Simulation summary

r²SCAN gives Br solute at the Σ3 (111)[1-10] STGB in fcc Cu (most stable solute configuration, Γ = 1/0.66 atoms/nm²) a shortest Br-Cu distance from the solute of 2.62 Å, a Bader charge of the Br solute of -0.45 e and a Voronoi volume of the Br solute of 12.9 Å³.